Computed values

HSE12s run on PdAu4Ag3 (I4/mmm, no. 139), (1 0 0)-oriented surface, 10.1 Å thick film finished: D(E) averaged from about 0.2 eV below to about 0.2 eV above E_F = 0.193 states/eV per atom
PBEsol run on Zr2AuZn (P4/mmm, no. 123), (1 1 0)-oriented surface, 8.7 Å thick film finished: D(E) averaged from about 0.2 eV below to about 0.2 eV above E_F = 1.139 states/eV per atom
r2SCAN+rVV10 run on WMo2Co2 (I4mm, no. 107), (1 1 0)-oriented surface, 10.9 Å thick film finished: D(E) averaged from about 0.2 eV below to about 0.2 eV above E_F = 0.736 states/eV per atom, electron spin polarization in an energy window around E_F = -30.36 %, largest on-site spin moment = 1.651 μB
HSE12s run on CrNbCN (R3m, no. 160), (11-20)-oriented surface, 9.2 Å thick film finished: D(E) averaged from about 0.2 eV below to about 0.2 eV above E_F = 0.114 states/eV per atom, electron spin polarization in an energy window around E_F = 20.88 %, largest on-site spin moment = 2.480 μB
PBEsol run on Hf2TiNbN4 (R3m, no. 160), (11-20)-oriented surface, 6.2 Å thick film finished: D(E) averaged from about 0.2 eV below to about 0.2 eV above E_F = 0.501 states/eV per atom
PBEsol run on YAl (Cmcm, no. 63) finished: D(E) averaged from about 0.2 eV below to about 0.2 eV above E_F = 1.179 states/eV per atom, average v_F = 2.694 10⁵ m/s
HSE12s run on Pd4BiAs3 (Imm2, no. 44), (0 1 0)-oriented surface, 6.0 Å thick film finished: D(E) averaged from about 0.2 eV below to about 0.2 eV above E_F = 0.575 states/eV per atom
LDA run on CaIn2Ir4Sn4, (001) surface slab, around 14 Å in thickness, indices relative to the ordered structure's axes finished: D(E) averaged from about 0.2 eV below to about 0.2 eV above E_F = 0.442 states/eV per atom
HSEsol run on Hf2CuGe (P21/m, no. 11), (1 0 0)-oriented surface, 9.9 Å thick film finished: D(E) averaged from about 0.2 eV below to about 0.2 eV above E_F = 0.376 states/eV per atom
TM run on PtCu3 (P63/mmc), (0001) surface, 6.3 Å film finished: D(E) averaged from about 0.2 eV below to about 0.2 eV above E_F = 0.417 states/eV per atom
LDA run on NiSn3 (P63/m, no. 176), (10-10)-oriented surface, 12.2 Å thick film finished: D(E) averaged from about 0.2 eV below to about 0.2 eV above E_F = 0.422 states/eV per atom
optB86b-vdW run on MgLaPd2Ge2 (P-3m1) finished: D(E) averaged from about 0.2 eV below to about 0.2 eV above E_F = 0.541 states/eV per atom
LDA run on UMn4P2 (P42/mnm), (001) surface, 7.1 Å film (remark: doubtful) finished: D(E) averaged from about 0.2 eV below to about 0.2 eV above E_F = 1.595 states/eV per atom, electron spin polarization in an energy window around E_F = 20.70 %, largest on-site spin moment = 1.506 μB
WC run on Nb6NiCu (I4/mmm, no. 139) finished: D(E) averaged from about 0.2 eV below to about 0.2 eV above E_F = 1.078 states/eV per atom
rVV10 run on Hf2TiSe2Te4 (C2/m) finished: D(E) averaged from about 0.2 eV below to about 0.2 eV above E_F = 0.305 states/eV per atom
LDA run on Ir2Ni (Pnma, no. 62), (0 0 1)-oriented surface, 3.9 Å thick film finished: D(E) averaged from about 0.2 eV below to about 0.2 eV above E_F = 1.477 states/eV per atom, electron spin polarization in an energy window around E_F = -2.24 %, largest on-site spin moment = 0.686 μB
BLYP run on NbRuNiAl (F-43m) finished: D(E) averaged from about 0.2 eV below to about 0.2 eV above E_F = 1.006 states/eV per atom, average v_F = 2.801 10⁵ m/s
LDA run on Sr3Zn2Sn4, (110) surface slab, ca. 9 Å thick, in the ordered crystal's own setting, outermost Sn sites occupied by Ge finished: D(E) averaged from about 0.2 eV below to about 0.2 eV above E_F = 0.425 states/eV per atom
HSE06 run on NbPdZn2 (P4/mmm, no. 123), (1 1 0)-oriented surface, 4.1 Å thick film (remark: doubtful) finished: D(E) averaged from about 0.2 eV below to about 0.2 eV above E_F = 0.430 states/eV per atom
PBEsol run on Ni3InAl2 (P4/mmm, no. 123), (1 1 0)-oriented surface, 4.1 Å thick film finished: D(E) averaged from about 0.2 eV below to about 0.2 eV above E_F = 0.793 states/eV per atom
HSE06 run on MgY2Ag (P4/mmm, no. 123), (1 1 0)-oriented surface, 10.4 Å thick film finished: D(E) averaged from about 0.2 eV below to about 0.2 eV above E_F = 0.804 states/eV per atom
LDA run on SrIrZn2 (R-3m, no. 166) finished: D(E) averaged from about 0.2 eV below to about 0.2 eV above E_F = 0.562 states/eV per atom, average v_F = 4.308 10⁵ m/s
PBEsol run on Mn3Co2 (C2/c, no. 15), (0 0 1)-oriented surface, 8.7 Å thick film (remark: doubtful) finished: D(E) averaged from about 0.2 eV below to about 0.2 eV above E_F = 1.345 states/eV per atom, electron spin polarization in an energy window around E_F = -5.41 %, largest on-site spin moment = 3.190 μB
PBEsol run on ScTiIr, (001) surface slab, ca. 8 Å thick, in the ordered crystal's own setting, outermost Sc sites occupied by Y finished: D(E) averaged from about 0.2 eV below to about 0.2 eV above E_F = 1.140 states/eV per atom, electron spin polarization in an energy window around E_F = 4.74 %, largest on-site spin moment = 0.170 μB
r2SCAN run on ScTi2PtN (I4/mcm, no. 140), (1 0 0)-oriented surface, 11.4 Å thick film finished: D(E) averaged from about 0.2 eV below to about 0.2 eV above E_F = 0.522 states/eV per atom
PBEsol run on Co4CuGa5 (P4/mmm, no. 123) finished: D(E) averaged from about 0.2 eV below to about 0.2 eV above E_F = 0.511 states/eV per atom, electron spin polarization in an energy window around E_F = 5.10 %, Voigt–Reuss–Hill shear modulus = 67.73 GPa, VRH-averaged elastic modulus E = 180.1 GPa, C11 = 225.0 GPa, C12 = 149.6 GPa
PBEsol run on ordered Ta0.8Nb0.2C (I4/m, no. 87), (0 0 1)-oriented surface, 6.7 Å thick film finished: D(E) averaged from about 0.2 eV below to about 0.2 eV above E_F = 0.343 states/eV per atom
PBEsol run on Ti2WAl (Fm-3m) (remark: doubtful: the average over energy may be far from the value at the Fermi level itself, and can even change the other way) finished: D(E) averaged from about 0.2 eV below to about 0.2 eV above E_F = 0.697 states/eV per atom
r2SCAN run on TiSn2 (Fddd), (010) surface, 9.7 Å film finished: D(E) averaged from about 0.2 eV below to about 0.2 eV above E_F = 0.732 states/eV per atom
HSE03 run on Ba2AgSi, (11-20) surface slab, ca. 9 Å thick, in the ordered crystal's own setting, outermost Ag sites occupied by Au (remark: doubtful: a missing or small moment may come from starting with too little spin, or none) finished: D(E) averaged from about 0.2 eV below to about 0.2 eV above E_F = 0.551 states/eV per atom
MS-B86bl run on SrNi2Ge (R-3m) finished: D(E) averaged from about 0.2 eV below to about 0.2 eV above E_F = 0.608 states/eV per atom, average v_F = 5.017 10⁵ m/s
vdW-DF-cx run on ScNi8P2 (C2/m, no. 12), (0 0 1)-oriented surface, 20.2 Å thick film finished: D(E) averaged from about 0.2 eV below to about 0.2 eV above E_F = 0.701 states/eV per atom